crystal & space group & system & functional & net moment [μB/atom] \\
\hline
SmPt2Ge2 & P4/nmm & (100) surface, 4.3 Å film & PBEsol+SOC & 1.13 \\